Simulation summary

We ran HSEsol on Ga3N2As (#156) (-1% biaxial strain in the (10-10) plane) and found that its DOS near E_F (about ±0.4 eV) is 0.057 states/eV per atom, its strain energy E_s is 2.590 meV atom⁻¹ and its average in-plane stress (tensile positive) is -2.900 GPa. We ran DFT (PBEsol) on WVSi2C4 (#156) (on the lattice of HfWSi2C4) and found that its lowest zone-centre optic mode frequency (negative when imaginary) is 93.47 cm^-1.